Crystal & Space group & Method & Maximum integrated spin magnetization within an atomic sphere [μ_B] \\
\hline
Rb2OsBr6 & I4/mmm, #139 & r2SCAN+rVV10 & 1.25 \\